First-principles data

DFT (PBE) predicts that Mo₇Ti (space group P2/m) has a shortest distance from Mo to its first shell of neighbours of 2.716 Å and a longest distance from Mo to its first shell of neighbours of 2.753 Å.
rev-vdW-DF2 gives WMoTe4 (space group C2/m) a shortest distance from Mo to its first shell of neighbours of 2.732 Å and a longest distance from Mo to its first shell of neighbours of 2.734 Å.
DFT (PBEsol) gives Al₆FeMo (space group C2/m) a shortest distance from Mo to its first shell of neighbours of 2.716 Å and a longest distance from Mo to its first shell of neighbours of 2.830 Å.
DFT (r2SCAN) predicts that Mo₃W₅ (space group P2) has a shortest distance from Mo to its first shell of neighbours of 2.739 Å and a longest distance from Mo to its first shell of neighbours of 2.745 Å.